Computed values

With transition-state theory on HSE06-D3(BJ)//r²SCAN+rVV10, we obtain for the reaction aniline → NHPh* + H* (by N-H scission, opening one of the surface's Si-O bonds) on amorphous SiO2 with 4.1 F per nm² (1.45 nm² cell, gas at 10 Pa) (remark: r2SCAN+rVV10 missed its lab check on sticking probabilities; one patch of a glass that a learned potential made; the slab has a lower form; with estimated vibrations) a log10 of the rate constant from the adsorbed state in s⁻¹ at 250 °C of -1.1.